{"compound": "F6 K1 Lu1 Tl2", "space_group": "Fm3̄m", "method": "HSE", "cell volume per atom [A^3/atom]": 20}
{"compound": "anatase-type TaON", "method": "r²SCAN", "theoretical density [g/cc]": 8.93, "signed distance to the hull of all other phases (positive above) [meV/atom]": 74, "cohesive energy (E_coh) [eV per atom]": 7.30}